First-principles data

When SnNbS2 (tin niobium sulfide) (space group No. 194) is calculated with PBEsol+SOC, the temperature coefficient of resistivity at 300 K is 0.36 % per K, the resistivity ρ at T = 77 K is 5.5 μΩ cm, the current-weighted electron mean free path at 300 K is 11 nm, the Drude scattering time τ at 300 K is 10 fs, the κel at 300 K from the Wiedemann–Franz relation is 26 W/mK and the Drude plasma energy is 4.1 eV.
We ran r2SCAN on InTi2N MAX phase and found that its temperature coefficient of resistivity at 300 K is 0.42 % per K, its resistivity ρ at T = 77 K is 2.9 μΩ cm, its 8 nm wire resistivity at 300 K along the best of three axes is 54 μΩ cm, its current-weighted electron mean free path at 300 K is 6.7 nm, its Drude scattering time τ at 300 K is 13 fs and its κel at 300 K from the Wiedemann–Franz relation is 22 W/mK.
When SrPd2P2 (strontium palladium phosphide) (space group No. 139) is calculated with r2SCAN, the temperature coefficient of resistivity at 300 K is 0.36 % per K, the resistivity ρ at T = 77 K is 4.5 μΩ cm, the 8 nm wire resistivity at 300 K along the best of three axes is 23 μΩ cm, the current-weighted electron mean free path at 300 K is 6.5 nm, the Drude scattering time τ at 300 K is 8.4 fs and the κel at 300 K from the Wiedemann–Franz relation is 31 W/mK.
We ran r2SCAN on Sc3Cu4Ge4 (scandium copper germanide) (space group No. 71) and found that its temperature coefficient of resistivity at 300 K is 0.37 % per K, its resistivity ρ at T = 77 K is 2.9 μΩ cm, its 8 nm wire resistivity at 300 K along the best of three axes is 35 μΩ cm, its current-weighted electron mean free path at 300 K is 16 nm, its Drude scattering time τ at 300 K is 25 fs and its κel at 300 K from the Wiedemann–Franz relation is 37 W/mK.